Calculations on Si3CSn2 in Imm2 (-0.75% biaxial strain in the (100) plane) with DFT-r2SCAN yield a longest C bond length in the first coordination shell of 2.289 Å and an ε_⊥ (normal to the (100) plane) of 0.533 %.
Calculations on GeSiC in Imm2 (-1.5% uniaxial strain along [100]) with DFT-r2SCAN yield a longest C bond length in the first coordination shell of 2.043 Å and an average lateral strain of 0.286 %.
Calculations on orthorhombic WNb2CN2 in Amm2 with DFT-r2SCAN yield a longest C bond length in the first coordination shell of 2.237 Å.
Calculations on triclinic C2INO in P-1 with HSE06+D3 yield a longest C bond length in the first coordination shell of 1.194 Å.
Calculations on orthorhombic ZrSi2C3 in Imm2 with DFT-HSE06 yield a longest C bond length in the first coordination shell of 2.144 Å.
With DFT-r2SCAN, we obtain for Si2Ge3C in Imm2 (at 20 GPa) a longest C bond length in the first coordination shell of 2.009 Å and a dilatation ΔV/V of -13.31 %.
With r2SCAN+D3(BJ), we obtain for orthorhombic SiC (silicon carbide) in Cmmm (+1.6% equibiaxial strain in (001)) a longest C bond length in the first coordination shell of 1.374 Å and an ε_⊥ (normal to the (001) plane) of -0.398 %.
Calculations on orthorhombic CS2 (carbon disulfide) in Cmce (under 1.5 GPa pressure) with HSE06+D3 yield a longest C bond length in the first coordination shell of 1.541 Å and a dilatation ΔV/V of -19.31 %.
Calculations on monoclinic Mg2C3 (magnesium sesquicarbide) in C2/m (+3% equibiaxial strain in (100)) with DFT-HSE06 yield a longest C bond length in the first coordination shell of 1.321 Å and an ε_⊥ (normal to the (100) plane) of -2.877 %.
With DFT-r2SCAN, we obtain for orthorhombic AgC2N3 (silver dicyanamide) in Pnma (-2% uniaxial strain parallel to [001]) a longest C bond length in the first coordination shell of 1.288 Å and an average lateral strain of 0.655 %.
Calculations on orthorhombic V3C2N in Immm with DFT-r2SCAN yield a longest C bond length in the first coordination shell of 2.065 Å.
With DFT-r2SCAN, we obtain for Mo6B3C in Amm2 (-1.5% biaxial strain in the (001) plane) a longest C bond length in the first coordination shell of 2.385 Å.